DFT results

Calculations on a Li dopant on an In site in ZnInGaO4 [No. 160] with r2SCAN (remark: this charge state isn't settled) yield a nearest-neighbour Li–O distance, charge state +1 of 1.87 Å, a Li off-site displacement, q = +1 of 0.58 Å, a nearest-neighbour Li–O distance, charge state -1 of 2.02 Å, a Li off-site displacement, q = -1 of 0.27 Å, a nearest-neighbour Li–O distance, charge state -2 of 2.18 Å and a Li off-site displacement, q = -2 of 0.06 Å.